Calculated properties

[r2SCAN+rVV10] CuMn₂Sn₂ [#13], Bi incorporated on the Sn sublattice (6-fold site), 1/12 substitution (remark: doubtful: it includes the strain energy of another functional's geometry): ΔE_sub = 0.56 eV
[MACE-MPA-0+D3(BJ) (machine-learned potential)] Zr3TiSi4O16 [C2]: K_0 = 220 GPa
[DFT-r2SCAN] wurtzite aluminium nitride, Na incorporated on the Al sublattice, 1/24 substitution: net spin magnetization integrated over the cell = 2 μB, highest spin moment of any atom = 0.467 μB
[r2SCAN-L] BaIrPdO₆ [#149]: theoretical energy of the lowest unoccupied state relative to the highest occupied state = 0.167 eV
[DFT-HSE06] ordered Ta₂.₅Nb₁.₅CN [#156], neutral C-site vacancy (site 2 of 2), 48-atom supercell, referenced to the pure elements (remark: doubtful: it includes the strain energy of another functional's geometry): E_form = 3.21 eV
[DFT-HSE06] CdGaSbTe(112̄0) surface [#160], t_film = 8.8 Å: theoretical band gap E_g = 1.76 eV
[MS-PBEl] V₂W, (101̄0)-oriented slab, ≈11-Å-thick layer, film plane {211} in the underlying cubic frame, outermost V exchanged for Cr: electronic density of states near the Fermi level (within about 0.2 eV) = 0.972 states/eV per atom
[DFT-r2SCAN] Ti3Ir [Immm], (010) surface, 6.6 Å film: E_vac − E_F = 4.46 eV